Simulation summary

| Crystal | Symmetry | System | Theory | Remark | Result |
|---|---|---|---|---|---|
| B19 RhMo | - | +2.4% axial strain in the [010] direction | DFT-HSE06 | doubtful | strain energy 12.50 meV atom⁻¹ |
| Rb₂K₂CsF₅ | C2/m | -3% axial strain along [001] at fixed cross-section | DFT-r2SCAN | - | strain energy 2.667 meV atom⁻¹; axial stress under uniaxial loading (tensile positive) -1.317 GPa |
| Zn₃Al | R3̄m | (0001) plane strained biaxially by +3% | PET-OMat-S (machine-learned potential) | - | strain energy 0.932 meV atom⁻¹; average of the two in-plane principal stresses (tension taken as positive) 0.863 GPa |
| Ru₂Mo₃Cr | R3̄m | +2.4% (112̄0) biaxial strain, out-of-plane dimension fixed | TM | - | strain energy 29.65 meV atom⁻¹; average of the two in-plane principal stresses (tension taken as positive) 13.14 GPa |
| ordered In₀.₅Al₀.₅Sb | P3m1 | (112̄0) plane strained biaxially by +4.5% | DFT-PBEsol | - | strain energy 35.15 meV atom⁻¹; average of the two in-plane principal stresses (tension taken as positive) 3.826 GPa |
| ordered Ga₀.₅Al₀.₅N | P4/mmm | +2% (100) biaxial strain, out-of-plane dimension fixed | PBEsol+D3(BJ) | - | strain energy 13.71 meV atom⁻¹; average of the two in-plane principal stresses (tension taken as positive) 12.28 GPa |
| Al₃InP₃Sb | Pmm2 | +3% (001) biaxial strain, out-of-plane dimension fixed | PET-OMAD-S (machine-learned potential) | - | strain energy 18.70 meV atom⁻¹; average of the two in-plane principal stresses (tension taken as positive) 3.977 GPa |
| Zn₃Se₂Te | Imm2 | (001) plane strained biaxially by +1.5% | DFT-r2SCAN | - | strain energy 2.552 meV atom⁻¹; average of the two in-plane principal stresses (tension taken as positive) 1.090 GPa |
| SnAlCuSe₄ | I4̄ | +2% (001) biaxial strain, out-of-plane dimension fixed | DFT (LDA) | - | strain energy 4.881 meV atom⁻¹; average of the two in-plane principal stresses (tension taken as positive) 1.643 GPa |
| BaHfP2O8 | P-3m1 | +1.5% biaxial strain in the (0001) plane, other dimensions held | MACE-MPA-0 (machine-learned potential) | - | strain energy 4.888 meV atom⁻¹; average of the two in-plane principal stresses (tension taken as positive) 3.238 GPa |
| AlInPAs | Pmm2 | +3% (001) biaxial strain, out-of-plane dimension fixed | rVV10 | - | strain energy 18.36 meV atom⁻¹; average of the two in-plane principal stresses (tension taken as positive) 3.703 GPa |
| TiAl3-type Pd₃Ta | - | +3.6% axial strain in the [100] direction | EAM (force field) | - | strain energy -5.932 meV atom⁻¹; axial stress under uniaxial loading (tensile positive) -3.100 GPa |
| YVO4 | I41/amd | -4.5% biaxial strain in the (001) plane, other dimensions held | DFT-PBEsol | - | strain energy 59.04 meV atom⁻¹; average of the two in-plane principal stresses (tension taken as positive) -18.18 GPa |
| ordered In₀.₅Al₀.₅N | P3m1 | (112̄0) plane strained biaxially by -0.5% | PET-MAD-S 1.6 (machine-learned potential) | - | strain energy 0.635 meV atom⁻¹; average of the two in-plane principal stresses (tension taken as positive) -1.627 GPa |
| CuCaF₆ | R3̄ | (0001) plane strained biaxially by -1.6% | DFT-HSE06 | - | strain energy 0.064 meV atom⁻¹; average of the two in-plane principal stresses (tension taken as positive) -0.246 GPa |
| Al | Fm-3m | -3.6% uniaxial strain along [111], other dimensions held | PBEsol+D3 | doubtful: the k-mesh, or the interpolation on it, may be too coarse | strain energy 11.78 meV atom⁻¹; axial stress under uniaxial loading (tensile positive) -7.066 GPa |
| GaInCu₂S₄ | I4̄ | +1.5% axial strain in the [110] direction | DFT-PBEsol | - | strain energy 1.170 meV atom⁻¹; axial stress under uniaxial loading (tensile positive) 1.286 GPa |
| CaS3 | Aea2 | -2.25% biaxial strain in the (001) plane | vdW-DF2 | - | strain energy 4.721 meV atom⁻¹; average of the two in-plane principal stresses (tension taken as positive) -1.418 GPa |
| InTlS | Cmcm | (001) plane strained biaxially by -1.6% | PET-OMAD-S (machine-learned potential) | - | strain energy 3.566 meV atom⁻¹; average of the two in-plane principal stresses (tension taken as positive) -1.401 GPa |
| Sn2Ge3SeTe4 | R3m | -2.4% biaxial strain in the (11-20) plane | r2SCAN+rVV10 | - | strain energy 8.905 meV atom⁻¹; average of the two in-plane principal stresses (tension taken as positive) -2.247 GPa |
| B₂NP | I4̄2d | +2% axial strain along [100] at fixed cross-section | r2SCAN-L | - | strain energy 4.955 meV atom⁻¹; axial stress under uniaxial loading (tensile positive) 9.592 GPa |
| Al₃BN₂P₂ | P4̄m2 | (001) plane strained biaxially by +1.6% | DFT-PBEsol | - | strain energy 4.342 meV atom⁻¹; average of the two in-plane principal stresses (tension taken as positive) 3.329 GPa |
| BaNaSF | P4/nmm | +2.4% axial strain in the [001] direction | TM | - | strain energy 1.380 meV atom⁻¹; axial stress under uniaxial loading (tensile positive) 0.935 GPa |
| Ru₂SrO₆ | P3̄1m | (101̄0) plane strained biaxially by -1.6% | DFT-r2SCAN | - | strain energy 2.617 meV atom⁻¹; average of the two in-plane principal stresses (tension taken as positive) -2.040 GPa |
| WYN₃ | R3c | -1% axial strain in the [112̄0] direction | rev-vdW-DF2 | - | strain energy 0.791 meV atom⁻¹; axial stress under uniaxial loading (tensile positive) -2.134 GPa |
| Al₂ScN₃ | I4̄m2 | -1% axial strain in the [001] direction | DFT-PBEsol | - | strain energy 0.465 meV atom⁻¹; axial stress under uniaxial loading (tensile positive) -1.232 GPa |
| Au₂BaSiTe₃Se | P1 | +0.8% axial strain in the [100] direction | DFT-r2SCAN | - | strain energy 0.147 meV atom⁻¹; axial stress under uniaxial loading (tensile positive) 0.181 GPa |
| Nb₂TiBaO₈ | P3̄m1 | -3% axial strain in the [112̄0] direction | PET-OMat-S+D3(BJ) (machine-learned potential) | - | strain energy 3.859 meV atom⁻¹; axial stress under uniaxial loading (tensile positive) -2.343 GPa |
| ZnCd₃Te₃S | Pmm2 | +2% axial strain along [001] at fixed cross-section | DFT-PBEsol | - | strain energy 2.133 meV atom⁻¹; axial stress under uniaxial loading (tensile positive) 1.138 GPa |
| Cs3RbCu2P2 | Pm | -3.6% biaxial strain in the (100) plane, other dimensions held | DFT-PBEsol | - | strain energy 11.52 meV atom⁻¹; average of the two in-plane principal stresses (tension taken as positive) -1.849 GPa |
| Zn₂Mg₂S₃Se | Pm | +0.8% axial strain in the [010] direction | PBEsol+D3(BJ) | - | strain energy 0.261 meV atom⁻¹; axial stress under uniaxial loading (tensile positive) 0.505 GPa |
| Pb₂SnO₄ | P1 | +4.5% (001) biaxial strain, out-of-plane dimension fixed | DFT (LDA) | - | strain energy 26.40 meV atom⁻¹; average of the two in-plane principal stresses (tension taken as positive) 5.168 GPa |